Formula & Space group & Method & Remark & Energy of mixing from Ag2In2GeO6 and Ag2Ga2GeO6 in the C2/m structure [meV/atom] \\
\hline
Ag$_2$GaGeInO$_6$ & C2 & PBEsol+D3(BJ) & doubtful: it includes the strain energy of another functional's geometry & 5.592 \\